Simulation summary

compound  space group  method  result
tetragonal VGeAs  I4mm, no. 107  HSE06  shear modulus (Hill average) 131.6 GPa; Young's modulus (Hill average) 303.5 GPa; elastic constant C11 310.3 GPa; elastic constant C12 71.36 GPa; elastic constant C13 69.41 GPa; elastic constant C33 272.8 GPa
rhombohedral Hg5Se3Te2  R3m, no. 160  PBEsol  shear modulus (Hill average) 13.71 GPa; Young's modulus (Hill average) 37.47 GPa; elastic constant C11 69.69 GPa; elastic constant C12 37.09 GPa; elastic constant C13 32.86 GPa; elastic constant C33 75.94 GPa
cubic MgTlBi  F-43m, no. 216  PBEsol  shear modulus (Hill average) 16.84 GPa; Young's modulus (Hill average) 43.99 GPa; elastic constant C11 73.96 GPa; elastic constant C12 19.82 GPa; elastic constant C44 12.13 GPa
orthorhombic In2GaSb3  Cmc21, no. 36  PET-MAD-S 1.6 (machine-learned potential)  shear modulus (Hill average) 22.65 GPa; Young's modulus (Hill average) 57.99 GPa; Poisson's ratio (Hill average) 0.280; Vickers hardness (empirical estimate) 3.420 GPa; longitudinal speed of sound in a polycrystal 3.643 km/s; transverse speed of sound in a polycrystal 2.013 km/s